First-principles data

crystal; system; functional; result
the first transition state in the aqueous cleavage of the Si-Si bond of SiH2-SiH2 in the ring SiH2(SiH2)5 (a cluster model of amorphous silicon) by HF; "3 further explicit waters, etchant at 1 mol/L, associative path; at this point: Si-F forms and 2 H transfers"; B3LYP-D4/C-PCM; "Si–Si(leaving group) distance 2.453 Å; abs(ν_imag) 332 cm-1; r(Si–F, forming) 1.959 Å; angle between the forming bond and the leaving-group bond 175 °"
intermediate 1 in the cleavage of the Si-Si bond of SiH(SiH3)2-SiH3, a cluster model of silicon, by HF2⁻ in water; "2 further explicit waters, etchant at 1 mol/L, associative path; at this point: adduct"; B3LYP-D4/C-PCM; "Si–Si(leaving group) distance 2.480 Å; new Si–F bond length 1.901 Å; angle between the newly formed bond and the leaving-group bond 176 °"